DFT-r2SCAN predicts that a neutral Li_i center in rutile GeO2 in P4_2/mnm (24-atom cell, O-rich growth conditions) (remark: doubtful: it includes the strain energy of another functional's geometry) has a formation energy E_f of 0.8 eV.